r2SCAN meta-GGA run on Rb3KTl2F6 (space group C2/m, no. 12) finished: electron effective mass for density of states calculations = 0.62 m0, effective conduction band density of states (300 K) = 1.2e+19 cm⁻³, energy separation between the two lowest conduction bands = 0.78 eV, valence-band hole effective mass = 4.0 m0, hole DOS effective mass = 5.9 m0, NV (300 K) = 3.6e+20 cm⁻³
r2SCAN meta-GGA run on Sr(BF4)2 (space group C2/m, no. 12) finished: electron effective mass for density of states calculations = 0.65 m0, effective conduction band density of states (300 K) = 1.3e+19 cm⁻³, energy separation between the two lowest conduction bands = 1.11 eV, valence-band hole effective mass = 9.7 m0, hole DOS effective mass = 12 m0, NV (300 K) = 1.1e+21 cm⁻³
r2SCAN meta-GGA run on RaSrTa2O7 (space group Immm, no. 71) finished: electron effective mass for density of states calculations = 1.2 m0, effective conduction band density of states (300 K) = 3.5e+19 cm⁻³, energy separation between the two lowest conduction bands = 0.10 eV, valence-band hole effective mass = 2.6 m0, hole DOS effective mass = 5.2 m0, NV (300 K) = 3e+20 cm⁻³
r2SCAN meta-GGA run on BaHgPdF6 (space group C2, no. 5) finished: electron effective mass for density of states calculations = 3.4 m0, effective conduction band density of states (300 K) = 1.6e+20 cm⁻³, energy separation between the two lowest conduction bands = 0.67 eV, valence-band hole effective mass = 1.4 m0, hole DOS effective mass = 5.4 m0, NV (300 K) = 3.1e+20 cm⁻³